Calculated properties

[PBE0@PBE] BAl2P2As (Imm2), (100) surface plane, 9.2 Å thick film: ionization potential (IP) = 6.3 eV
[DFT (PBEsol)] HgCdSTe (R3m), (11-20) surface plane, 8.9 Å thick film: ionization potential (IP) = 5.4 eV
[r2SCAN meta-GGA] Hf2SnS6 (C2/m), sheet, 2 layers: ionization potential (IP) = 6.9 eV
[r2SCAN+D3(BJ)] Hf2ZrTiS8 (P2/m), freestanding sheet, 2 ML: ionization potential (IP) = 6.6 eV